Within r2SCAN+rVV10, Ti3VC2N2 [Cm] (biaxially strained by -3.6% in the (001) plane) is found to have a density of states within about 0.2 eV of the Fermi energy of 0.383 states/eV per atom. Within rev-vdW-DF2, PbGeO2Te [I4mm] (lattice parameters set to PbSnO2Te values) is found to have a density of states within about 0.2 eV of the Fermi energy of 0.553 states/eV per atom. Hf3Se2Te4 [P3m1] was studied in PBE+D3(BJ), where its density of states within about 0.2 eV of the Fermi energy equals 0.245 states/eV per atom. Within GFN1-xTB (tight binding), GeSi3C3Sn [P3m1] (uniaxially strained by -1.6% along [11-20]) is found to have a density of states within about 0.2 eV of the Fermi energy of 0.090 states/eV per atom, an energy relative to the unstrained structure of 2.570 meV per atom and a uniaxial stress (+ tensile, − compressive) of -3.271 GPa. Ag2Y [Fd-3m] (on the lattice of Li2Y) was studied in DFT (PBE), where its density of states within about 0.2 eV of the Fermi energy equals 0.864 states/eV per atom, its G_Hill equals 15.60 GPa, its E_Hill equals 42.51 GPa, its single-crystal elastic constant C11 equals 74.22 GPa, its single-crystal elastic constant C12 equals 39.97 GPa and its single-crystal elastic constant C44 equals 14.67 GPa. θ-Ni2Si (pressurized to 15 GPa) was studied in DFT (PBE), where its density of states within about 0.2 eV of the Fermi energy equals 0.526 states/eV per atom. Within revPBE, AuGaAl [F-43m] is found to have a density of states within about 0.2 eV of the Fermi energy of 0.306 states/eV per atom and a Fermi-surface average of vF of 10.99 10⁵ m/s. Within r2SCAN meta-GGA, SnSSe [R3m] is found to have a density of states within about 0.2 eV of the Fermi energy of 0.274 states/eV per atom and a Fermi-surface average of vF of 5.113 10⁵ m/s. Co2PtNi [Pmmm] (lattice parameters set to Co2PtPd values) was studied in LAK, where its density of states within about 0.2 eV of the Fermi energy equals 0.732 states/eV per atom, its Fermi-surface average of vF equals 3.504 10⁵ m/s, its spin polarization near EF equals -66.69 % and its maximum site-projected spin moment equals 2.177 Bohr magnetons. Within WC, B2NAs [R3m] is found to have a density of states within about 0.2 eV of the Fermi energy of 0.054 states/eV per atom. GaAlBi2 [P3m1] (-1.6% uniaxial strain along [0001]) was studied in rSCAN (remark: doubtful: the k-mesh, or the interpolation on it, may be too coarse), where its density of states within about 0.2 eV of the Fermi energy equals 0.025 states/eV per atom. Within r2SCAN meta-GGA, CrPtTe4 [P2/m] is found to have a density of states within about 0.2 eV of the Fermi energy of 0.335 states/eV per atom, a spin polarization near EF of 8.83 % and a maximum site-projected spin moment of 3.085 Bohr magnetons. Within r2SCAN+D3(BJ), MoSiC2 [P63mc] (+2% biaxial strain in the (0001) plane) (remark: doubtful: the average over energy may be far from the value at the Fermi level itself, and can even change the other way) is found to have a density of states within about 0.2 eV of the Fermi energy of 0.300 states/eV per atom. Within SCAN, CrB-type VB (biaxially strained by +1.5% in the (001) plane) is found to have a density of states within about 0.2 eV of the Fermi energy of 0.297 states/eV per atom and a Fermi-surface average of vF of 3.949 10⁵ m/s. HfTa4C5 [C2/m] was studied in DFT (PBEsol), where its density of states within about 0.2 eV of the Fermi energy equals 0.269 states/eV per atom. ZrTiSi2 [Pmmn] (lattice parameters set to ZrTiGe2 values) was studied in DFT (PBE), where its density of states within about 0.2 eV of the Fermi energy equals 0.478 states/eV per atom. Within WC, Ta4VN5 [P-6m2] (+1.6% (0001) biaxial strain, out-of-plane dimension fixed) is found to have a density of states within about 0.2 eV of the Fermi energy of 0.080 states/eV per atom. Within DFT-LDA, AgAu2Sn [Pmm2] (uniaxially strained by +3.6% along [010]) is found to have a density of states within about 0.2 eV of the Fermi energy of 0.295 states/eV per atom. Within r2SCAN meta-GGA, ZrSnS4 [Cmmm] is found to have a density of states within about 0.2 eV of the Fermi energy of 0.044 states/eV per atom. Within MS2, V4GeSn3 [P2/m] (remark: doubtful) is found to have a density of states within about 0.2 eV of the Fermi energy of 0.832 states/eV per atom, a spin polarization near EF of 1.32 % and a maximum site-projected spin moment of 1.207 Bohr magnetons. Within r2SCAN meta-GGA, a sheet of InSbSe3 is found to have a density of states within about 0.2 eV of the Fermi energy of 0.216 states/eV per atom. WAg [Cmmm] was studied in PW91+SOC (remark: doubtful: it relaxed to a cell whose proportions differ from the given one's by over 8%), where its density of states within about 0.2 eV of the Fermi energy equals 0.699 states/eV per atom and its Fermi-surface average of vF equals 5.042 10⁵ m/s. Within SCAN, Ge3Si2C [P3m1] (biaxially strained by -0.5% in the (0001) plane) is found to have a density of states within about 0.2 eV of the Fermi energy of 0.074 states/eV per atom. Within PW91, Ta2NbCN2 [P3m1] is found to have a density of states within about 0.2 eV of the Fermi energy of 0.409 states/eV per atom.